DFT results

[r2SCAN+rVV10] methylated a-SiO₂ (SiOCH model) with 2.8 Si-CH₃ and 1.4 OH per nm², reaction C4H12NSi* + H2O → C4H13NOSi + H* at a full inhibitor layer of bis(dimethylamino)dimethylsilane (bound by SiMe2(NMe2)2 + H* → SiC4H12N* + C2H7N; 0.7 per nm²), 1.45 nm² cell (remark: one patch of a glass that a learned potential made; the slab may have a lower form): Si–O separation at the saddle point for the bond that forms = 1.87 Å, H–O separation at the saddle point for the bond that forms = 1.58 Å, O–H separation at the saddle point for the bond that breaks = 1.01 Å, Si–O separation at the saddle point for the bond that breaks = 2.19 Å, lower limit of the transition-state imaginary frequency = 243 cm⁻¹, zero-point energy difference between the transition state and the separated reactants = 0.11 eV
[r2SCAN+rVV10] H/Si(110) at a coverage of one H on every top-layer Si atom, etch step (*Si)(*SiH)2SiH + H2O(g) + H2O(g) → (*Si)(*SiH)2Si(OH) + H2(g) + H2O(g) (H2O replacing H, with a second H2O as the proton's relay), 1.25 nm² cell: Si-O distance at the transition state (a bond that the reaction forms) = 1.79 Å, O-H distance at the transition state (a bond that the reaction forms) = 1.10 Å, H-H distance at the transition state (a bond that the reaction forms) = 1.14 Å, O-H distance at the transition state (a bond that the reaction breaks, shorter of two) = 1.13 Å, O-H distance at the transition state (a bond that the reaction breaks, longer of two) = 1.34 Å, silicon–hydrogen separation in the transition state for the bond that breaks = 1.68 Å
[r2SCAN+rVV10] clean Mo(110), reaction Si(nBu)(OH)3 → Si(nBu)(OH)2* + OH* (Si(nBu)(OH)3 = butyltrihydroxysilane), 1.12 nm² cell: Si–O separation at the saddle point for the bond that breaks = 2.07 Å, lower limit of the transition-state imaginary frequency = 178 cm⁻¹